Simulation summary

Q: What does LAK on r²SCAN geometries give for an O atom (bonded to 1 In and 2 Zn; 2.72 Å from the defect) at an O vacancy with one H 4.1 Å away (charge +1; as H on metal; the missing O was bonded to 2 Ga and 1 Zn; the metals nearest to the vacant site are Zn at 2.0 Å, Ga at 2.5 Å, Ga at 3.3 Å, In at 3.6 Å and In at 3.7 Å) in low-density a-InGaZnO4 (ρ = 4.75 g/cm³) (remark: such values missed their lab check; a learned potential made the glass; includes a lasting rearrangement of the glass)?
A: The ¹⁷O NMR quadrupolar coupling parameter C_Q is 4.88 MHz.

Task: estimate the ωB97M-V//r²SCAN+rVV10 result for the reaction Zn(SMe2)* + 2 Cl* → Zn vacancy + ZnCl2(SMe2)(g) at a top Zn atom (originally bonded to 4 Cl) on δ-ZnCl2(100) (1.82 nm² cell) (remark: not checked against measurements).
Answer: ΔE_des of the etch product 2.46 eV